{"compound": "wurtzite AlN", "space_group": "P63mc", "system": "Li on Al's site next to interstitial H, charge 0, spin 1/2, about Cs symmetry, nucleus: Al with 4 N at 1.88 to 1.90 Å, 4.63 Å from the atom with the most spin, mean of 2 alike", "method": "DD-PBE0 on HSE06 geometries", "remark": "the isotropic part lacks core polarization", "isotropic ²⁷Al hyperfine coupling a [MHz]": -0.03, "axial ²⁷Al hyperfine coupling b (A∥ = a + 2b) [MHz]": 1.22}